First-principles data

* Sc$_{2}$Ge$_{2}$S$_{5}$ [P$\bar{3}$m1]: HSE03 theoretical energy band gap 1.24 eV